First-principles data

Task: estimate the DFT-LDA result for orthorhombic CsTiOSe (Pmm2, #25).
Answer: volume 24.9 Å³/atom